* zircon-type ytterbium vanadate: DFT-HSE06 Yb spin magnetic moment m_s 0.99 μ_B
* YbPO4 in I41/amd: BEEF-vdW Yb spin magnetic moment m_s 0.75 μ_B